Simulation summary

[r²SCAN] V2Ru in I4/mmm, (116) surface: surface energy = 3.23 J/m2
[r2SCAN+U] K2NiF4-type dicalcium silicate(001) surface in I4/mmm: surface energy = 0.90 J/m2
[r2SCAN+rVV10] calcium magnesium silicide(102) surface in Pnma: surface energy = 1.08 J/m2
[r2SCAN+rVV10] Zr2SiAsSe2(001) surface in P-4m2: surface energy = 0.35 J/m2
[r²SCAN] Hf3TiV8 in Cm, (100) surface: surface energy = 2.13 J/m2
[r²SCAN] lanthanum hexaboride(111) surface in Pm-3m: surface energy = 1.63 J/m2
[r²SCAN] Al3Co3Si4(110) surface in Im-3m, spin polarisation off: surface energy = 1.77 J/m2
[r²SCAN] AlNb2B6(0001) surface in P6/mmm: surface energy = 2.22 J/m2
[r2SCAN+rVV10] tetraphosphorus pentasulfide(10-2) surface in P21/m: surface energy = 0.19 J/m2
[r²SCAN] rubidium dititanate(001) surface in C2/m: surface energy = 0.34 J/m2
[r²SCAN] Ba3Lu2O6 in I4/mmm, (101) surface: surface energy = 0.75 J/m2
[r²SCAN] In2Ba4Te2S5(201) surface in P4/mbm: surface energy = 0.52 J/m2
[r²SCAN] CuCo8Hf3(01-18) surface in R3m: surface energy = 2.48 J/m2
[r²SCAN] InCo2Zr2(110) surface in P4/mbm: surface energy = 1.87 J/m2
[r²SCAN] WO3 in P21/c, (110) surface (remark: perhaps lowered by a distortion): surface energy = 0.60 J/m2
[r²SCAN] Bi6Y17SbO36(11-1) surface in P1: surface energy = 0.95 J/m2
[r2SCAN+rVV10] K2HgGeTe4 in I-42m, (100) surface: surface energy = 0.32 J/m2
[r²SCAN] Li5GaGe2O8 in Pc, (013) surface (remark: may be polar): surface energy = 1.11 J/m2
[r²SCAN] Ge15TaTe8Se8(-311) surface in P1: surface energy = 0.10 J/m2
[r2SCAN+rVV10] La2Rh3Sn5 in Ibam, (011) surface: surface energy = 1.30 J/m2
[r²SCAN] ZrRu3C in Pm-3m, (211) surface: surface energy = 2.83 J/m2
[r²SCAN] AlZnPSe(01-18) surface in R3m: surface energy = 0.73 J/m2
[r2SCAN+rVV10] Th2CaAs3(010) surface in Immm: surface energy = 0.90 J/m2
[r²SCAN] Mg2BN2Br in C2/c, (22-1) surface: surface energy = 0.69 J/m2